DFT results

Q: What does ωB97X-D3(BJ) give for the gas-phase abstraction SiH(N(CH3)2)3 + Cl → SiH(N(CH2)(CH3))(N(CH3)2)2 + HCl?
A: The Cl-H distance (new bond in the second product) is 1.28 Å, the Cl-H Mayer bond order (new bond in the second product) is 0.99 and the Hirshfeld charge on the Cl in the second product is -0.13 e.